Simulation summary

Formula, System, Functional, Remark, Closest Sb···Sb contact within the cluster [Å], Distance to the nearest surface O atom [Å], q_B(cluster) [e], "m_s of the cluster (Hirshfeld, net) [μB]", Energy to detach the cluster from the support with its shape held frozen (positive if bound) [eV]
"a 4-atom Sb cluster on hydroxylated α-Al2O3(0001), with 15.3 bridging OH per nm²", lowest flat-lying form, r²SCAN+rVV10, the flat form isn't level, 2.77, 2.89, 0.05, 0.1, 0.77